First-principles data

| Formula | Space group | Functional | Result |
|---|---|---|---|
| Eu2HI2F | P-4m2 | r2SCAN+rVV10 | heat of formation -2.21 eV/atom |
| C16H12Cl4N2 | P2_1/c | r2SCAN+rVV10 shifted to the HSE06 gap | direct absorption onset at α = 1 μm⁻¹ 3.11 eV; calculated absorption edge offset above E_g 0.12 eV; direct absorption onset at α = 10 μm⁻¹ 3.11 eV; direct absorption coefficient at 589 nm 0.00 per μm; η_max of an ideal 0.5 μm thick solar cell (direct transitions only) 3.0 % |
| MgCdTi2O6 | R3 | r²SCAN | effective hole mass parallel to the ab plane 2.5 m_0; hole effective mass along the c axis 1.4 m_0 |
| Cs6Pb2O5 | P-1 | r2SCAN+rVV10 | number of electrons in occupied 5p states per Cs atom 5.9; barycentre of the filled part of the Cs 5p band referenced to the valence band edge E_v -8.32 eV; number of electrons in occupied 6s states per Pb atom 1.5; barycentre of the filled part of the Pb 6s band referenced to the valence band edge E_v -6.27 eV; number of electrons in occupied 6p states per Pb atom 1.5; barycentre of the filled part of the Pb 6p band referenced to the valence band edge E_v -1.83 eV |